Relaxed structures from a DFT study of these cases:
- interstitial B in CoSi2 (Fm-3m); B takes a site of Co and pushes that atom out
- a neutral Co vacancy in CoSi2 (Fm-3m)
- B trapped at a vacancy of Co in CoSi2 (Fm-3m)
- a neutral Si vacancy in CoSi2 (Fm-3m)
- B trapped at a vacancy of Si in CoSi2 (Fm-3m)
- B migration by the interstitial mechanism in CoSi2 (Fm-3m); at rest B takes a site of Co and pushes that atom out

They can include metastable forms, forms that only their symmetry keeps from distorting, and reference structures, such as a clean host or a free molecule. Many lattices were held, and may come from another functional. Learned potentials proposed many of the starting structures, and made any amorphous part.

A supercell (1 B, 64 Co and 127 Si atoms), relaxed in r2SCAN:
192
Lattice="0 10.6274 10.6274 10.6274 0 10.6274 10.6274 10.6274 0" pbc="T T T"
Co 5.248 5.248 0.021
Co 7.977 7.977 0.001
Co 0.104 0.104 0.06
Co 2.163 2.164 0.495
Si 3.907 3.908 1.342
Si 6.629 6.629 1.317
Si 9.31 9.31 1.32
B 0.987 0.985 1.656
Co 2.59 0.114 2.548
Co 0.115 2.588 2.546
Si 3.989 1.328 3.987
Si 1.328 3.989 3.987
Si 3.996 3.996 3.987
Si 6.648 3.993 3.991
Si 3.992 6.649 3.991
Si 6.642 6.642 3.977
Si 9.303 6.647 3.985
Si 6.646 9.303 3.985
Si 9.297 9.298 3.983
Si 11.966 9.313 3.973
Si 11.942 11.942 3.998
Si 9.313 11.967 3.973
Co 2.655 2.655 5.297
Co 7.971 2.655 5.314
Co 5.318 5.318 5.319
Co 7.972 7.972 5.314
Co 13.282 7.979 5.304
Co 10.631 10.631 5.311
Co 15.925 10.624 5.304
Co 7.979 13.283 5.304
Co 10.624 15.926 5.304
Si 6.642 1.319 6.645
Si 3.987 3.988 6.641
Si 6.639 3.98 6.642
Si 9.297 3.991 6.639
Si 1.319 6.643 6.645
Si 3.98 6.639 6.642
Si 6.646 6.646 6.642
Si 9.305 6.642 6.639
Si 3.99 9.297 6.639
Si 6.642 9.305 6.639
Si 9.302 9.302 6.642
Si 11.954 9.3 6.643
Si 14.617 9.294 6.648
Si 9.3 11.954 6.643
Si 11.96 11.96 6.649
Si 14.61 11.956 6.641
Si 9.294 14.617 6.648
Si 11.956 14.611 6.641
Si 11.971 6.628 6.657
Si 6.628 11.972 6.657
Co 13.261 5.246 8.038
Co 7.968 5.317 7.968
Co 5.317 7.968 7.968
Co 10.632 7.974 7.968
Co 7.974 10.632 7.968
Co 13.288 10.627 7.969
Co 18.605 10.623 7.985
Co 5.245 13.261 8.038
Co 10.627 13.288 7.969
Co 15.94 13.282 7.972
Co 13.282 15.94 7.972
Co 10.622 18.605 7.985
Si 9.296 1.324 9.298
Si 6.646 3.986 9.301
Si 9.298 3.994 9.286
Si 3.986 6.646 9.301
Si 6.639 6.639 9.303
Si 9.296 6.648 9.296
Si 14.609 6.644 9.306
Si 11.946 6.655 9.297
Si 1.324 9.296 9.298
Si 3.994 9.298 9.287
Si 6.648 9.297 9.296
Si 9.296 9.296 9.296
Si 11.958 9.304 9.3
Si 14.613 9.298 9.297
Si 17.266 9.294 9.298
Si 6.654 11.947 9.297
Si 9.304 11.958 9.3
Si 11.952 11.953 9.294
Si 14.614 11.957 9.303
Si 17.269 11.955 9.299
Si 6.644 14.609 9.306
Si 9.298 14.613 9.297
Si 11.957 14.614 9.303
Si 14.612 14.612 9.297
Si 9.294 17.266 9.298
Si 11.955 17.269 9.298
Si 11.945 3.902 9.381
Si 3.902 11.945 9.381
Co 7.99 2.656 10.63
Co 10.634 5.323 10.623
Co 2.656 7.99 10.63
Co 7.969 7.969 10.632
Co 13.283 7.972 10.627
Co 5.322 10.634 10.623
Co 10.628 10.628 10.629
Co 15.944 10.627 10.624
Co 7.971 13.284 10.627
Co 13.283 13.284 10.628
Co 10.627 15.944 10.624
Co 15.939 15.94 10.63
Si 9.3 3.986 11.962
Si 11.93 4.095 11.983
Si 6.641 6.641 11.97
Si 9.293 6.642 11.956
Si 11.954 6.674 11.963
Si 14.612 6.655 11.962
Si 3.986 9.299 11.962
Si 6.642 9.293 11.956
Si 9.301 9.301 11.96
Si 11.949 9.3 11.959
Si 14.616 9.304 11.958
Si 17.266 9.3 11.956
Si 4.094 11.93 11.982
Si 9.3 11.949 11.959
Si 19.919 11.941 11.965
Si 6.673 11.954 11.963
Si 11.957 11.958 11.957
Si 14.614 11.951 11.953
Si 17.267 11.959 11.956
Si 6.655 14.613 11.962
Si 9.304 14.616 11.958
Si 11.951 14.614 11.953
Si 14.613 14.613 11.959
Si 17.268 14.609 11.952
Si 9.299 17.266 11.956
Si 11.959 17.267 11.956
Si 14.609 17.269 11.952
Si 11.941 19.919 11.965
Co 13.29 5.324 13.277
Co 10.62 7.968 13.292
Co 15.944 7.974 13.28
Co 7.967 10.62 13.292
Co 13.282 10.629 13.283
Co 18.602 10.632 13.279
Co 5.323 13.291 13.277
Co 10.628 13.282 13.283
Co 15.942 13.286 13.283
Co 7.974 15.945 13.28
Co 13.286 15.943 13.283
Co 18.607 15.923 13.289
Co 10.631 18.603 13.279
Co 15.923 18.607 13.289
Si 9.294 6.638 14.62
Si 11.955 6.642 14.616
Si 6.638 9.294 14.62
Si 9.292 9.292 14.616
Si 11.954 9.302 14.614
Si 14.614 9.298 14.611
Si 11.947 11.947 14.609
Si 6.642 11.956 14.616
Si 9.302 11.954 14.614
Si 14.615 11.957 14.611
Si 17.267 11.951 14.607
Si 9.297 14.614 14.611
Si 11.957 14.615 14.611
Si 14.609 14.609 14.609
Si 17.264 14.615 14.621
Si 19.959 14.576 14.581
Si 11.951 17.267 14.607
Si 14.615 17.264 14.621
Si 17.26 17.26 14.61
Si 14.575 19.959 14.581
Co 13.282 7.971 15.941
Co 10.618 10.618 15.944
Co 15.943 10.633 15.938
Co 13.282 13.282 15.941
Co 10.632 15.944 15.938
Co 18.591 18.591 15.945
Co 15.932 15.932 15.958
Si 11.95 11.951 17.239
Si 9.293 9.293 17.276
Si 11.953 9.292 17.267
Si 14.61 11.945 17.256
Si 9.292 11.953 17.267
Si 11.944 14.61 17.256
Si 14.607 14.607 17.268
Si 17.248 14.58 17.289
Si 14.58 17.248 17.289
Si 17.264 17.265 17.274
Si 19.925 17.259 17.275
Si 17.259 19.925 17.276
Co 13.288 10.634 18.59
Co 10.634 13.288 18.59
Co 18.579 15.933 18.605
Co 15.933 18.58 18.605
Si 11.926 11.926 19.82
Si 14.597 14.598 19.942
Si 17.247 17.248 19.956
Si 19.953 19.953 19.958
